Calculated properties

ZrGa2 on AlGaSb2(001) by r2SCAN meta-GGA → interface energy per unit area 0.95 J m-2
AlAs(001) with an YS overlayer by r2SCAN meta-GGA → interface energy per unit area 0.21 J m-2
HfRu on InAlP2(001) by r2SCAN meta-GGA → interface energy per unit area 0.80 J m-2
InGaP2(001) with a PtGe2 overlayer by r2SCAN meta-GGA → interface energy per unit area 0.69 J m-2
PtGe2 on 3C-SiC(001) by r2SCAN meta-GGA → interface energy per unit area 0.82 J m-2
O-terminated diamond(001) with a NbRh overlayer by r2SCAN meta-GGA → interface energy per unit area -2.35 J m-2
ZnO(10-10) with a Tm overlayer by r2SCAN meta-GGA → interface energy per unit area -8.47 J m-2
Si(111) with a TiZn3 overlayer by r2SCAN meta-GGA → interface energy per unit area 0.76 J m-2
TaNi3 on Si(110) by r2SCAN meta-GGA → interface energy per unit area 0.19 J m-2
β-Ga2O3(001) with a Zr3Cu4Si2 overlayer by r2SCAN meta-GGA → interface energy per unit area -1.93 J m-2
Cd2SeTe(001) with a ScCu2Ga overlayer by r2SCAN meta-GGA → interface energy per unit area -0.24 J m-2
diamond(110) with an YC2 overlayer by r2SCAN meta-GGA → interface energy per unit area 3.72 J m-2
La3Se4 on c-BN(110) by r2SCAN meta-GGA → interface energy per unit area 3.12 J m-2
AlN(000-1) with a VAu2 overlayer by r2SCAN meta-GGA → interface energy per unit area 1.51 J m-2
diamond(001) with an Au2Ga overlayer by r2SCAN meta-GGA → interface energy per unit area 3.90 J m-2
H-terminated diamond(110) with a NiSi2 overlayer by r2SCAN meta-GGA → interface energy per unit area 0.36 J m-2
diamond(110) with a WN overlayer by r2SCAN meta-GGA → interface energy per unit area 2.83 J m-2
InGaP2(110) with a TiNi2Ga overlayer by r2SCAN meta-GGA → interface energy per unit area 0.80 J m-2
Si(001) with an OsB2 overlayer by r2SCAN meta-GGA → interface energy per unit area 1.24 J m-2
AlN(0001) with a RhTe2 overlayer by r2SCAN meta-GGA → interface energy per unit area 2.13 J m-2
6H-SiC(0001) with a MoIr3 overlayer by r2SCAN meta-GGA → interface energy per unit area 0.62 J m-2
NiSi2 on Si(110), with segregated Pt by r2SCAN meta-GGA → interface energy per unit area 0.36 J m-2
GaP(001) with an IrSi overlayer by r2SCAN meta-GGA → interface energy per unit area 1.57 J m-2
Si(111) with a Hf2Si overlayer, with S segregated at the interface by r2SCAN meta-GGA → interface energy per unit area 0.63 J m-2